DFT results

| Formula | System | Theory | Remark | Result |
|---|---|---|---|---|
| a-InGaZnO4 at a low density of 4.75 g/cm³ | O atom (of a hydroxyl; neighbours Zn at 2.05 Å (which has 4 O), In at 2.10 Å (5 O), Zn at 2.10 Å (4 O); H at 1.042 Å; 1.04 Å from the defect) at interstitial H (charge +1; as a hydroxyl; nearest metals Zn at 2.5 Å, In at 2.6 Å, Ga at 2.6 Å, Zn at 2.6 Å and Zn at 2.8 Å) | r2SCAN with a full core hole | such values missed their lab check; a learned potential made the glass; includes a lasting rearrangement of the glass | O K-edge XAS onset shift vs. the same atom in the defect-free structure 1.13 eV; O K-edge XANES centroid shift (same atom, with defect minus without) 1.18 eV |
| hydroxylated α-cristobalite SiO2(101) (single silanols, 4.9 OH/nm²) | C atom (in C13H17HfO; bonded to 3 C and Hf; one of 2 alike) of the adsorbed product of the step O-H* + Hf(MeCp)2Me(OMe) → O-Hf(MeCp)2(OMe)* + CH4, surface coverage 0.61 nm⁻² | HSE06 ΔSCF on r2SCAN+rVV10 geometries | not checked against measurements; the product may have lower forms | core-level C 1s binding-energy shift (relative to C bonded to 3 C and Hf in gaseous Hf(MeCp)2Me(OMe)) 0.29 eV |